PdPtSe2 (Pmmm) / r²SCAN / shear modulus: 20 GPa / Young's modulus: 55 GPa
TlAsO3 (R-3) / HSE06 / calculated band gap: 3.8 eV
K2NiF4-type K2CoF4 (I4/mmm) / r²SCAN+U fit to orders, Monte Carlo / Néel temperature by the fit to orders: 57 K [experiment: Néel temperature 107 K]
Sc4ZrSi5 (Cmcm) / GGA-PBE / density: 3.78 g/cm³ / energy above competing phases: 7 meV/atom / cohesive energy: 5.40 eV/atom / states at Fermi level: 0.51 per eV per atom
NaLi3(SO4)2 (P-3) / r²SCAN / calculated least direct gap: 6.90 eV
AlSi2O5(OH) (P-1) / DD-r²SCANH / calculated band gap: 10.2 eV
Lu2CrO6 (Ccce) / HSE06 / calculated least direct gap: 2.55 eV
K2Tl4(CO3)3 (Cm), gap: HSE06, wavelength: 589, thickness: 500 / r²SCAN with independent particles and HSE06's gap, at 589 nm / refractive index at 589 nm, if that lies below the direct gap: 1.91 / birefringence at 589 nm, if that lies below the direct gap: 0.196
TmMn6Al6 (Imm2) / r²SCAN / formation energy: -0.3 eV per atom
TmCoNi3B4 (Pmm2), no spin / GGA-PBE / formation energy: -0.5 eV per atom
CuRuO3 (Im-3) / r²SCAN / formation energy: -0.9 eV per atom
M-type LuTaO4 (C2/c) / GGA-PBE / density: 9.55 g/cm³ / energy above competing phases: 9 meV/atom / cohesive energy: 7.34 eV/atom [experiment: LuTaO4 (phase not stated): density 9.75 g/cm³]
FeSi2 (P4/mmm) / r²SCAN (remark: the magnetic order is undecided) / largest atomic moment: 0.18 μB / magnetisation: 0.05 T / size of the spin polarisation at Fermi level: 73 % / lead of parallel spins over the best other order: 0.0 meV per magnetic atom
CaFe4Al8 (I4/mmm), double counting: fixed, kelvin: 600 / PBEsol+DMFT at 600 K with a fixed double counting / magnetic ions' share of the states at the poorer edge of the gap by DMFT, taken as 0 if there is no gap or a wide band sets it: 0.0 %
ordered K0.2Li0.8Br (I-4) / r²SCAN / volume: 28 Å³ per atom
Ba2BN2H3 (Cm) / r²SCAN / calculated band gap: 3.7 eV